Computed values

TASK run on In vacancy with 2 added H atoms near the amorphous HfO2/amorphous In2O3 interface, 0.8 angstroms inside the In2O3 (amorphous) from interface 1 (remark: one site in one model; one charge is only metastable; the glass itself may hold the carrier; includes a wider rearrangement of the stack; involves a charge at which the stack's own anions bond to each other; the same calculation in HSE06 missed its lab check) finished: transition level above valence band of amorphous In2O3 (+3/+1) = -0.07 eV